We ran LDA on ordered Hf0.25Ti0.5Zr0.25S2 (space group P2/m) and found that its energy of mixing from Hf3ZrS8 and Ti3ZrS8 in the P2/m structure is 6.099 meV/atom.